Computed values

The reaction O-TiBr3* + H2O → O-TiBr2(OH)* + HBr (co-reactant's ligand exchange; following O-H* + TiBr4 → O-TiBr3* + HBr; the grafted Ti is bonded to one O of the surface) on SiO2(101) (α-cristobalite, 4.9 single silanols/nm²) (A_cell = 1.63 nm²) was studied in RPBE//r²SCAN+rVV10 (remark: not checked against measurements), where its binding energy of the reactant to the surface (negative if bound) equals -0.31 eV, its E(separated products) − E(separated reactants) equals 0.11 eV, its ΔE_rxn from separated reactants to products still adsorbed on the surface equals 0.13 eV and its gaseous product desorption energy equals -0.02 eV.